First-principles data

Calculations on AlNbBr8 (Cmcm) with r²SCAN + SOC yield a valence spin splitting of 0.00 meV, a valence spin splitting coefficient α of 0.00 eV Å, a conduction spin splitting of 0.00 meV and a conduction spin splitting coefficient α of 0.00 eV Å.
With r²SCAN + SOC, we obtain for trigonal Pb2TeO6 (P-31c) a valence spin splitting of 0.00 meV, a valence spin splitting coefficient α of 0.00 eV Å, a conduction spin splitting of 0.00 meV and a conduction spin splitting coefficient α of 0.00 eV Å.
Calculations on monoclinic Cu2Ge3Te4 (C2/m) with r²SCAN + SOC yield a valence spin splitting of 0.00 meV, a valence spin splitting coefficient α of 0.00 eV Å, a conduction spin splitting of 0.00 meV and a conduction spin splitting coefficient α of 0.00 eV Å.
Calculations on rhombohedral Na2PbHgCl6 (R3) with r²SCAN + SOC yield a valence spin splitting of 4 meV, a valence spin splitting coefficient α of 0.07 eV Å, a conduction spin splitting of 12 meV and a conduction spin splitting coefficient α of 0.26 eV Å.
With r²SCAN + SOC, we obtain for KAgCl4 (C2/c) a valence spin splitting of 0.00 meV, a valence spin splitting coefficient α of 0.00 eV Å, a conduction spin splitting of 0.00 meV and a conduction spin splitting coefficient α of 0.00 eV Å.
Calculations on orthorhombic Rb3OsH7 (Fmm2) with r²SCAN + SOC yield a valence spin splitting of 3 meV and a conduction spin splitting of 0.00 meV.
Calculations on In2TeSe2 (C2/m) with r²SCAN + SOC yield a valence spin splitting of 0.00 meV, a valence spin splitting coefficient α of 0.00 eV Å, a conduction spin splitting of 0.00 meV and a conduction spin splitting coefficient α of 0.00 eV Å.
Calculations on monoclinic Na2NbOF5 (Cm) with r²SCAN + SOC yield a valence spin splitting of 0.00 meV and a conduction spin splitting of 0.00 meV.
Calculations on tetragonal SrGa2S4 (I422) with r²SCAN + SOC yield a valence spin splitting of 1 meV and a conduction spin splitting of 0.00 meV.
With r²SCAN + SOC, we obtain for monoclinic Sr2ScTaS6 (P21/c) a valence spin splitting of 0.00 meV, a valence spin splitting coefficient α of 0.00 eV Å, a conduction spin splitting of 0.00 meV and a conduction spin splitting coefficient α of 0.00 eV Å.
Calculations on K2GaAlF6 (R-3) with r²SCAN + SOC yield a valence spin splitting of 0.00 meV, a valence spin splitting coefficient α of 0.00 eV Å, a conduction spin splitting of 0.00 meV and a conduction spin splitting coefficient α of 0.00 eV Å.
With r²SCAN + SOC, we obtain for rhombohedral YOF (R-3m) a valence spin splitting of 0.00 meV, a valence spin splitting coefficient α of 0.00 eV Å, a conduction spin splitting of 0.00 meV and a conduction spin splitting coefficient α of 0.00 eV Å.